Calculated properties

1. tin (C2/m): DFT (r2SCAN) ρ_calc 5.77 g/cm3, cohesion energy 3.19 eV atom⁻¹, D(E_F) 0.163 per eV per atom; vs experimental value: Sn (phase not stated): cohesive energy 301 kJ/mol (atomization enthalpy at 0 K); Sn (white, I41/amd): density 7.304 g/cm³ (293.15 K)
2. Al5Mn3 (I4/mmm): DFT (r2SCAN) ρ_calc 4.42 g/cm3, decomposition energy (negative if stable) -10 meV/atom, cohesion energy 3.74 eV atom⁻¹, D(E_F) 0.29 per eV per atom
3. NiSeS (P2_13): r²SCAN+rVV10 ρ_calc 5.67 g/cm3, cohesion energy 3.95 eV atom⁻¹
4. CaBeCO3F2 (Pm): DFT (r2SCAN) ρ_calc 2.68 g/cm3, cohesion energy 5.83 eV atom⁻¹
5. AuCa2N (Cmcm): DFT (r2SCAN) ρ_calc 6.15 g/cm3, decomposition energy (negative if stable) -38 meV/atom, cohesion energy 4.01 eV atom⁻¹, D(E_F) 0.08 per eV per atom
6. copper manganite (R-3m): DFT (r2SCAN) ρ_calc 5.51 g/cm3, decomposition energy (negative if stable) 26 meV/atom, cohesion energy 4.80 eV atom⁻¹, D(E_F) 0.43 per eV per atom; vs experimental value: CuMn2O4 (Fd-3m): density 5270 kg/m³
7. Hf2BiLiS6 (C2/m): r²SCAN+rVV10 ρ_calc 5.74 g/cm3, decomposition energy (negative if stable) 28 meV/atom, cohesion energy 5.02 eV atom⁻¹
8. zirconium monobromide (C2/m): DFT (PBE) ρ_calc 5.59 g/cm3, decomposition energy (negative if stable) 200 meV/atom, cohesion energy 4.60 eV atom⁻¹, D(E_F) 0.54 per eV per atom
9. WOsLiO6 (Cmmm): DFT (r2SCAN) ρ_calc 8.09 g/cm3, decomposition energy (negative if stable) 36 meV/atom, cohesion energy 5.70 eV atom⁻¹
10. VLiO2F (Cc): r²SCAN+rVV10 ρ_calc 3.82 g/cm3, decomposition energy (negative if stable) 102 meV/atom, cohesion energy 5.41 eV atom⁻¹, D(E_F) 0.17 per eV per atom
11. VCrLiTe3 (R-3): r²SCAN+rVV10 ρ_calc 5.96 g/cm3, decomposition energy (negative if stable) 11 meV/atom, cohesion energy 3.67 eV atom⁻¹
12. BaHgS2 (Pmc21): r²SCAN+rVV10 ρ_calc 6.01 g/cm3, decomposition energy (negative if stable) -24 meV/atom, cohesion energy 3.68 eV atom⁻¹; vs experimental value: density 5.92 g/cm³ (measured density)